[SevenNet-0 (machine-learned potential)] NiCoTiSi6 (space group P3m1, No. 156) (remark: without LO-TO splitting): highest optical phonon frequency at Γ = 419 cm⁻¹
[GGA-PBEsol] AlSc2N3 (space group Immm, No. 71): reciprocal of the direction-averaged inverse hole effective mass = 0.396 m0, G_VRH = 159.7 GPa, polycrystalline Young's modulus (Hill) = 386.4 GPa, Poisson's ratio (Voigt–Reuss–Hill average) = 0.210, polycrystalline longitudinal sound velocity = 10.08 km/s
[r²SCAN] Zr2Hf2S3Se5, 2D sheet (remark: doubtful: it includes the strain energy of another functional's geometry): formation energy = -1.65 eV atom⁻¹
[MACE-MPA-0 (machine-learned potential)] AlGa7As8 (space group Pm, No. 6): volume = 23.7 Å³ per atom